Simulation summary

crystal	symmetry	system	theory	V/N [Å^3/atom]
tetragonal GaMoO$_4$F	P4/nmm, No. 129	at 8 GPa	PBEsol	12.2